Simulation summary

Q: What does HISS+SOC give for Ni1 Sn2 [Pnnm] (remark: doubtful: it relaxed to a cell whose proportions differ from the given one's by over 8%)?
A: The calculated band-gap energy is 0.00 eV.